First-principles data

With mBJ, we obtain for wolframite indium tantalate (P2/c, #13) a calculated difference between the lowest direct gap and the fundamental band gap in mBJ of 0.18 eV.